Computed values

We ran r2SCAN, from the optical spectrum on Sr3Ni4In4 (I-43m) and found that its plasma energy of the free electrons is 2.65 eV.
When Mg2CdTe3 (Cc) (gap: HSE06, wavelength: 589, thickness: 30) is calculated with r2SCAN with independent particles and HSE06's gap, at long wavelengths, the long-wave refractive index by independent particles is 2.39 and the long-wave birefringence by independent particles is 0.008.
We ran r²SCAN on GdIrGe (Pnma) and found that its energy of formation is -0.94 eV per atom.
When La2TiO5 (Cmcm) is calculated with r²SCAN, the lattice thermal conductivity in its best direction at 300 K by the Boltzmann equation in r2SCAN is 4.68 W/(m K).
When Rh5Sn (Cmmm) is calculated with the bands' velocities (r2SCAN, with PBEsol's spin-orbit correction), the plasma energy in r2SCAN, with any correction for spin-orbit coupling is 4.19 eV.
We ran HSE on cadmium diarsenide (P-3m1) and found that its calculated band gap is 0.00 eV. Experimentally, CdAs2 (tetragonal, I4122) has a band gap of 1.0 eV.
We ran r²SCAN on ScTi3 (P63/mmc) (remark: the magnetic order is undecided) and found that its largest atomic moment is 0.34 μB, its magnetisation is 0.00 T, its size of the spin polarisation at Fermi level is 2 % and its lead of parallel spins over the best other order is 0.0 meV per magnetic atom.
We ran r²SCAN on tetragonal zircon bismuth vanadium tetraoxide (I41/amd) and found that its electronic permittivity by r2SCAN is 5.37.
When In7Pb2 (P-31m) (gap: HSE06) is calculated with r2SCAN, with independent particles, the thickness for an optical density of 3 at 193 nm is 69 nm, the film's refractive index n at 193 nm is 0.16 and the film's extinction coefficient k at 193 nm is 1.78.
When Y3GaO6 (Cmc21) is calculated with r²SCAN, the electronic permittivity by r2SCAN is 3.85.
When Ca2Pd2Al (C2/c) is calculated with phonons alone in r2SCAN, at 300 K, the mean free path of electrons at 300 K in r2SCAN, with any correction for spin-orbit coupling is 18.7 nm and the phonon-limited resistivity at 300 K is 19.82 μΩ cm.
When CaZnO2 (Pmc21) is calculated with an optimally tuned hybrid (PBE-based), the tuned share of exact exchange at short range is 26.3 % and the spread of the Wannier function that it's tuned on is 1.06 Å².